- Sc2Te3 in #15, at p = 4 GPa: rev-vdW-DF2 calculated VBM–CBM gap 0.00 eV
- ordered Ge0.5Si2.5N4 in #216: PET-OMat-S (machine-learned potential) volume 8.7 Å³/atom
- AgAlTe2 in R-3m: r2SCAN+D3(BJ)-ATM hole effective mass m_h* harmonically averaged over directions 0.390 m_0
- Hf2Zr2Co4ZnCd in C2: PET-OMat-S (machine-learned potential) incompressibility 138 GPa
- CdRbP in #194, in the KCdP lattice: DFT-HSE06 (remark: without LO-TO splitting) maximum zone-center phonon frequency (no LO-TO splitting) 284 cm-1
- Al3In2IrSc3 in #189: rSCAN (remark: doubtful: it includes the strain energy of another functional's geometry) E_form -0.73 eV atom⁻¹
- InCoSb in #216: DFT-HSE06 volume 19.0 Å³/atom
- 4H hexagonal Ag, +1% isotropic strain within the (0001) plane: TPSS density of electronic states g(E) within roughly 0.2 eV on either side of the Fermi level 0.278 states/eV per atom, average band velocity magnitude at E_F 13.53 10⁵ m/s